Calculated properties

1. amorphous oxide of In and Ga in the atomic ratio 1:2, O atom (bonded to 1 In and 2 Ga at 1.86 to 2.15 Å), defect-free, quenched sample 5: LAK on r2SCAN geometries (remark: such values missed their lab check; a learned potential made the glass; the sign means little, as η is near 1) C_Q (e²qQ/h) of ¹⁷O 4.52 MHz